First-principles data

DFT (r2SCAN) predicts that Fe2IrGa in P4/mmm has a Ga 4p PDOS per atom integrated over occupied states of 2.6 and a normalized first moment of the occupied Ga 4p projected density of states about EF of -4.45 eV.

DFT (r2SCAN) predicts that Ba2LaTaO6 in Fm-3m has a Ta 5d PDOS per atom integrated over occupied states of 2.4, a mean energy of the filled tantalum 5d states measured from the valence band edge of -3.07 eV, an O 2p PDOS per atom integrated over occupied states of 5.0 and a mean energy of the filled oxygen 2p states measured from the valence band edge of -1.55 eV.

DFT (r2SCAN) predicts that K2AgAcF8 in P-1 has an effective mass of electrons at an angle of 2° to the crystallographic c axis of 16 m_e.

DFT (r2SCAN) gives Zr2Mn3Fe in C2 an avg. Bader charge (Zr) of 1.21 e, an avg. Bader charge (Mn) of -0.51 e and an avg. Bader charge (Fe) of -0.88 e.

DFT (r2SCAN) gives Fe3Rh2 in P4/mmm a L* (CIELAB colour) of 80, a CIE a* of 0.00, a b* value of -2 and a metric chroma C*ab of 2.

DFT (r2SCAN) gives CuAl2Cr3S8 in R3m an avg. spin mag. moment per Cr (own + induced) of 3 Bohr magnetons.

r²SCAN+rVV10 gives RbBaCrS4 in P21/m a D(EF) of 0.35 per eV per atom.

r²SCAN+rVV10 predicts that Al2(SO4)(OH)3Cl·6H2O in C2/c has an electron effective mass of 0.51 m_e.

DFT (r2SCAN) gives Ba4Ca3Mg in P4/mmm a mean atoms-in-molecules (AIM) basin volume for Ba of 43.3 Å³, a mean atoms-in-molecules (AIM) basin volume for Ca of 62.5 Å³ and a mean atoms-in-molecules (AIM) basin volume for Mg of 51.5 Å³.

r²SCAN+U gives perovskite CoInO3 in Pnma a cell volume per atom of 9.8 Å^3/atom.

r²SCAN+rVV10 predicts that K4H3Cl in Cmmm has a mean atoms-in-molecules (AIM) basin volume for K of 23.6 Å³, a mean atoms-in-molecules (AIM) basin volume for H of 22.5 Å³ and a mean atoms-in-molecules (AIM) basin volume for Cl of 36.5 Å³.

DFT (r2SCAN) gives SrCaAuSi3 in Fmmm a Sr 4d PDOS at EF (states/eV/Sr atom) of 0.20, a Ca 3d PDOS at EF (states/eV/Ca atom) of 0.11, an Au 5d PDOS at EF (states/eV/Au atom) of 0.020 and a Si 3p PDOS at EF (states/eV/Si atom) of 0.10.

DFT (r2SCAN) predicts that Ca2Ir3Ge in R-3m has a worst-axis ρ0λ of 15.5 ×10⁻¹⁶ Ω m².

DFT (r2SCAN) gives HfZr6Al in P4/mmm a bulk elastic modulus of 95 GPa.

DFT (r2SCAN) gives HfTi2B6 in P6/mmm a modulus of elasticity in shear of 258 GPa, a Young modulus of 579 GPa, a Poisson's ratio ν of 0.12, a theoretical density of 6.94 g cm⁻³, a bulk modulus of 255 GPa and a Ranganathan–Ostoja-Starzewski anisotropy index of 0.14.

DFT (r2SCAN) predicts that YHfZr2N4 in R3m has an Y 4d PDOS per atom integrated over occupied states of 1.7, a normalized first moment of the occupied Y 4d projected density of states about EF of -4.02 eV, a Hf 5d PDOS per atom integrated over occupied states of 2.2, a normalized first moment of the occupied Hf 5d projected density of states about EF of -4.71 eV, a Zr 4d PDOS per atom integrated over occupied states of 2.4 and a normalized first moment of the occupied Zr 4d projected density of states about EF of -4.20 eV.